[r2SCAN + one-dimensional multiphonon theory with HSE06 coupling] diamond cubic Si, pair made of Ge at a substitutional site and Pt at a substitutional site, total magnetic moment 1 μB for q = +1 and 0 μB for q = 0 (remark: the spin is unsure; the pair isn't bound at some charges; the carrier changes its orbital on the way; from an extrapolated curve; such values missed their lab check badly, and real capture can be far faster): direct multiphonon capture cross-section at 300 K (hole capture at charge 0) = 3.6e-15 cm²
[r²SCAN] Ni₃Al intermetallic [Pm3̄m, no. 221], I interstitial defect, another low site, I takes a site of Al and pushes that atom out, I next to 11 Ni, one Al atom moved from its own site to a site of Ni, host Ni displaced off the lattice sites, 0.32 Å from the nearest ideal Al site (remark: run without spin, though r2SCAN would give the crystal moments): vibrational energy ħω of I in the fixed host (lowest of three modes) = 18 meV, vibrational energy ħω of I in the fixed host (middle of three modes) = 19 meV, vibrational energy ħω of I in the fixed host (highest of three modes) = 27 meV
[RPBE//r2SCAN+rVV10] SiO₂(101) surface (α-cristobalite) bearing 4.9 OH/nm² as single silanols, reaction O-Mn(iPr-amd)* + NH3 → O-Mn(NH2)* + HiPr-amd (co-reactant's ligand exchange; following O-H* + Mn(iPr-amd)2 → O-Mn(iPr-amd)* + HiPr-amd; the grafted Mn is bonded to one O and one OH of the surface; iPr-amd = N,N'-diisopropylacetamidinato), surface cell area 1.63 nm² (remark: not checked against measurements; other bonds change too): reaction energy (from the separated reactants to the separated products) = -0.80 eV
[r2SCAN ΔSCF on r2SCAN+rVV10 geometries] bare monoclinic-phase HfO₂ (1̄11) substrate, surface O atom (bonded to 2 Hf, and to Sn of the adsorbate; 0.1 Å above the adsorbate-free surface's top heavy atom) beside the adsorbed product of the step Sn(NMe2)4 → Sn(NMe2)3* + NMe2*, coverage = 0.76/nm2 (remark: its lab check passed, but had no case like this; the product may have lower forms): core-level O 1s binding energy (from the vacuum level of the adsorbate-free surface, calibrated to one measured line) = 535.56 eV, core-level O 1s binding-energy shift (relative to the substrate's own line) = 0.07 eV, initial-state part of the O 1s shift (relative to the substrate's own line) = -0.04 eV, final-state (screening) part of the O 1s shift (relative to the substrate's own line) = 0.11 eV
[r²SCAN] amorphous In-Zn-O with In:Zn = 2:1, Zn atom (bonded to 5 O at 1.89 to 2.27 Å), defect-free quenched configuration #6 (remark: such values missed their lab check; a learned potential made the glass): quadrupole coupling C_Q of ⁶⁷Zn = -28.0 MHz, field-gradient asymmetry η = 0.39
[HSE06 ΔSCF on r2SCAN+rVV10 geometries] amorphous InGaZnO4 with 6.9 OH per nm², surface Ga atom (bonded to 4 O, and to O of the adsorbate; 1.1 Å below the adsorbate-free surface's top heavy atom) beside the adsorbed product of the step O-TiCl3* + H2O → O-TiCl2(OH)* + HCl (earlier: TiCl4 binds at O-H and loses Cl as HCl), coverage 0.86 per nm² (remark: its lab check passed, but had no case like this; one small patch, and a learned potential made the glass; the surface is metastable, as it has a lower form; the product may have lower forms): core-level Ga 2p3/2 binding-energy shift (relative to the substrate's own line) = 0.44 eV
[r2SCAN+rVV10 with PBEsol's Born charges and ε∞] Ruddlesden-Popper phase Sr₄Ti₃O₁₀ with 1 Ca substituted for Sr in a cell of 2 formula units, stress-free, space group P1, the ideal Ruddlesden-Popper cell's axes a ≤ b, single domain at 0 K and fixed strain (remark: this method missed its lab check; the cell is polar, so this may be a frozen ferroelectric's response): permittivity between fields of ±1 MV/cm (along a) = 142, polarization induced by 1 MV/cm (along a, in the stiffer sense) = 12.25 μC/cm², energy density stored at 1 MV/cm (along a, in the stiffer sense) = 5.04 J/cm³, polarization induced by 1 MV/cm (along a, in the softer sense) = 12.80 μC/cm², energy density stored at 1 MV/cm (along a, in the softer sense) = 5.27 J/cm³
[rev-vdW-DF2] gaseous Zn(C11H22N2OPS)2 (C11H22N2OPS has SMILES CC(C)P([S-])(=NC(=O)N1CCCC1)C(C)C), from the crystal with space group P1̄, 2 formula units per primitive cell: lowest harmonic wavenumber = 8 cm-1
[r²SCAN] B substituting for the C atom at a dangling-bond site (three Si back bonds) near the interface between SiO₂ and the polar faces of 4H-SiC, d = 1.0 Å into 4H-SiC, interface 2: SiO₂/C-face 4H-SiC(0001̄) (remark: one site in one model; not checked against measurements): passivation reaction energy (negative if exothermic) exchanging atoms with α-rhombohedral B and graphite (Fermi level at mid-gap of 4H-SiC) = 1.09 eV
[HSE] hexagonal La₂O₃, substitutional Sb on the La site, total magnetic moment 1 μB for q = +1 and 0 μB for q = 0 (remark: one charge is never the lowest (negative U); such values missed their lab check): relaxation energy (charge +1, from the geometry of charge 0) = 1.11 eV, Huang Rhys factor (charge +1, from the geometry of charge 0) = 30, effective phonon energy (charge +1, along the +1/0 configuration coordinate) = 32 meV, relaxation energy (charge 0, from the geometry of charge +1) = 1.25 eV, Huang Rhys factor (charge 0, from the geometry of charge +1) = 35, effective phonon energy (charge 0, along the +1/0 configuration coordinate) = 31 meV
[BEEF-vdW on rev-vdW-DF2 geometries] adsorbate-free θ-phase TaN(0001) with Ta as the top layer, ordered monolayer of the carboxylic acid C7H6O2 (R-COOH → RCOO* + ½ H2, R = phenyl), 3.84 molecules per square nanometre, with 2 in the computational cell (remark: not checked against measurements; the uncoated surface has a lower, rebuilt form; a carboxylate has bent over, and binds through its carbon too; a ring has leant over, and binds through its carbons): reaction energy per molecule (from the uncoated surface and the gas, negative if favourable) = -2.90 eV
[r²SCAN] In-Ga-Zn oxide (amorphous, 1:1:2 metal atomic ratio), O atom (bonded to 1 In, 1 Ga and 2 Zn; 3.69 Å from the defect) at interstitial H (charge +1; as a hydroxyl; nearest metals In at 2.7 Å, In at 2.8 Å, Zn at 2.9 Å, Zn at 2.9 Å and Ga at 3.1 Å) (remark: not checked against measurements; a learned potential made the glass; without the cell's charged background, about 0.2 eV higher per unit of positive charge; with the core hole its sign may differ): initial-state O 1s binding-energy shift (relative to its element's mean in the defect-free film) = -0.30 eV, initial-state O 1s binding-energy shift (relative to the same atom without the defect) = 0.00 eV
[r2SCAN+rVV10] anatase TiO₂ supercell of 16 formula units with 1 Y and 1 V substituting for Ti, most stable of the configurations tested, unstressed, P1 space group, axes in the ideal anatase setting with a ≤ b (remark: not checked against measurements): lattice constant a = 3.783 Å, lattice constant b = 3.797 Å, lattice constant c = 9.717 Å, volume per formula unit = 34.89 Å³, largest deviation of a cell angle from 90° = 0.5 degrees
[PBEsol on r2SCAN+rVV10 geometries] short-circuited Mo(110)/wurtzite Al₀.₆₇Sc₀.₃₃N(0001)/Mo(110) capacitor, 8 cation planes thick, ordered alloy with zigzag chains of the rarer cation, bcc Mo strained to fit the film, single domain, with Ga in place of all the outermost cations at its top interface, polarized toward the top interface (remark: the same calculation in HSE06 missed its lab check): electron barrier (interface that the polarization points away from) = 0.71 eV, electron barrier (interface that the polarization points toward) = 1.70 eV, hole barrier (interface that the polarization points away from) = 2.14 eV, hole barrier (interface that the polarization points toward) = 1.14 eV
[r²SCAN] ordered Hf₀.₅Zr₀.₅O₂ [Pc, no. 7], pair made of substitutional La on the Zr site and substitutional Si on the Hf site, polar orthorhombic phase, Hf and Zr in alternate (001) planes, charge -1, C1 symmetry, local vibrational mode: the highest of 3, mainly a stretch of O-Si (remark: its lab check passed, but had no case like this): isotope shift of the harmonic wavenumber (³⁰Si in place of ²⁸Si at the defect's Si) = -7.2 cm-1, isotope shift of the harmonic wavenumber (¹⁸O in place of ¹⁶O at an O 1.66 Å from the defect's Si) = -24.0 cm-1
[ωB97X-D3(BJ)] pre-reactive complex for gas-phase ligand exchange between Sn(C₂H₅)₂(CH₃)₂ and Zn(C₂H₅)₂ to form Sn(C₂H₅)₃(CH₃) and Zn(C₂H₅)(CH₃), 2S+1 = 1: Zn-C distance (bond that the reaction forms) = 3.07 Å, Zn-C Mayer bond order (bond that the reaction forms) = 0.05
[r2SCAN on HSE06 geometries] rock-salt MgO, pair made of substitutional Ti on the Mg site and a H interstitial defect, charge 0, spin 1/2, about Cs symmetry, nucleus: O with 6 Mg at 2.03 to 2.19 Å and 1 H at 2.04 Å, 3.65 Å from the atom with the most spin: quadrupole coupling eQVzz/h of ¹⁷O = 0.84 MHz, net spin on the atom (in its Voronoi cell) = -0.008 electrons
[B3LYP-D4/C-PCM] intermediate in the aqueous oxidation of the Si-H bond of SiH(GeH3)2-H (a cluster model of SiGe) by H2O2 with HF, 3 further explicit waters, etchant at 1 mol/L, its parts already together, multistep oxidation; at this point: adduct: Si-H distance (bond to the leaving group) = 1.494 Å, Si-O distance (new bond) = 2.000 Å, angle between the new bond and the bond to the leaving group = 78 degrees
[r2SCAN ΔSCF on r2SCAN+rVV10 geometries] clean (111) surface of aluminum, Cl atom (bonded to Ta; Cl-Ta 2.37 Å) of intact adsorbed TaCl5, coverage = 0.91/nm2 (remark: not checked against measurements): initial-state part of the Cl 2p3/2 shift (relative to Cl bonded to Ta in gaseous TaCl5, a mean over 5 such atoms, after adding the adsorbate-free surface's work function) = -2.41 eV
[r2SCAN+rVV10] amorphous Si2N2O with 1.7 NH2, 3.4 OH and 3.4 NH per nm², etch step (*NH)2(*O)Si(OH) + HF(g) → (*NH)2SiF(OH) + *OH (HF breaking the Si-O back bond), at the Si that starts bonded to O at 1.62, O at 1.66, N at 1.70 and N at 1.73 Å, whose 1.66 Å bond breaks, 1.18 nm² cell (remark: its edge-sharing tetrahedra may be unusually reactive; one patch of a glass that a learned potential made; one site of one small amorphous model; the product has a lower form; the surface is metastable, as it has a lower form): length of the new Si-F bond in the product = 1.60 Å, length of the new O-H bond in the product = 0.97 Å
[harmonic transition-state theory on r2SCAN+rVV10//rev-vdW-DF2] reaction Ru(cymene)(tmm)* → Ru(cyclo[C(C(CH3)2)CHCHC(CH3)CHCH])(tmm)* + H* on Ru(0001) precovered with 7.5 NH per nm², 1.59 nm² cell, cymene: p-cymene, tmm: trimethylenemethane (remark: the same calculation in rev-vdW-DF2 missed its lab check on clean surfaces' barriers; the layer has a lower arrangement that the search missed; may be too fast, as any rise to the separated fragments isn't counted): log10 of the forward rate constant in s⁻¹ (200 °C) = 6.6, log10 of the forward rate constant in s⁻¹ (300 °C) = 7.5, log10 of the forward rate constant in s⁻¹ (400 °C) = 8.2
[RPBE on rescaled r2SCAN geometries] TiTaN₂ (titanium tantalum nitride) [I4₁/amd, no. 141], neutral vacancy on the Ti sublattice, Ti chemical potential set to that of the pure element (remark: not checked against measurements; the real crystal is probably full of vacancies, unlike this ideal one): formation energy = 1.03 eV
[HSE] hafnon (HfSiO₄), pair made of substitutional Al on the Si site and substitutional N on the O site, charge +1, spin 1/2, about C1 symmetry, nucleus: Hf with 7 O at 2.01 to 2.43 Å and 1 N at 2.15 Å, 2.15 Å from the atom with the most spin (remark: this charge is never the stable one): net spin on the atom (in its Voronoi cell) = -0.007 electrons, net d spin on the atom (in its PAW sphere) = -0.009 electrons
[HSE] wurtzite AlN, pair made of substitutional Hf on the Al site and substitutional Y on the Al site, ground-state configuration in each charge state (remark: not checked against measurements): change in formation energy at a hydrostatic volume change of -1.5% (charge 0) = 447 meV, change in formation energy at a hydrostatic volume change of +1.5% (charge 0) = -434 meV, change in formation energy at -2% biaxial strain in the (001) plane (charge 0) = 929 meV, change in formation energy at +2% biaxial strain in the (001) plane (charge 0) = -995 meV, change in formation energy at -1% strain under uniaxial stress along [100] in the most favourable orientation (charge 0) = 154 meV, change in formation energy at +1% strain under uniaxial stress along [100] in the most favourable orientation (charge 0) = -188 meV